According to r2SCAN, the (100) surface of MgCd2Se2S [Cmc21] has an E_vac − E_VBM of 6.5 eV.

According to r2SCAN, the (113) surface of Hf3Ni5 [Cmcm] (no spin) has a surface energy of 2.1 J m-2.

At the r2SCAN level, W18O49 [P2/m] shows a ρ of 7.70 g/cc, a decomposition energy (negative if stable) of -2 meV/atom, an atomization energy per atom of 6.52 eV atom⁻¹ and a total DOS at the Fermi energy of 0.18 per eV per atom. Experiment gives it a density of 7.78 g/cm³ (monoclinic, X-ray density).

At the r2SCAN level, monoclinic Zr₁₆HfPb₁₅O₄₈ [Cm] shows a formation energy from the elements of -2.7 eV atom⁻¹.